Calculated properties

Calculations on an O atom (neighbours Ga at 1.89 Å (which has 5 O), In at 2.07 Å (6 O), In at 2.28 Å (6 O), In at 2.52 Å (6 O)) in amorphous-phase InGaZnO4 (quenched sample no. 1, free of defects, convolved with a 1 eV broadening function, energies calibrated on the observed peak of ZnO) with LAK with a full core hole on r2SCAN geometries (remark: such values missed their lab check; a learned potential made the glass) yield an O K-edge absorption onset at a cross section of 0.25 Mb of 531.78 eV, a center of gravity of the O K-edge absorption from 528 to 548 eV of 538.52 eV, an O K-edge XAS peak position (1st of 3 peaks) of 533.2 eV, an O K-edge absorption peak energy (2nd of 3 peaks) of 537.3 eV and an E_peak (O K-edge absorption, peak 3 of 3) of 540.4 eV.